Zr<sub>6</sub>Sc<sub>2</sub>Si in Immm
functional: optB88-vdW
remark: doubtful: it includes the strain energy of another functional's geometry
mixing energy relative to Sc<sub>8</sub>Si and Zr<sub>8</sub>Si in the I4/mmm structure: -4.782 meV atom⁻¹